ωB97X-D3(BJ) run on transition state of the gas-phase oxidative addition Ir(EtCp)(CO) + HCl → IrH(EtCp)Cl(CO), triplet channel finished: d(Cl–H) of the breaking bond = 1.95 angstrom, order of the breaking chlorine-hydrogen bond from Mayer analysis = 0.21, bond-forming Ir···Cl distance = 2.89 angstrom, Mayer bond order (MBO) of the Ir–Cl bond being formed = 0.37, bond-forming Ir···H distance = 1.63 angstrom, Mayer bond order (MBO) of the Ir–H bond being formed = 0.72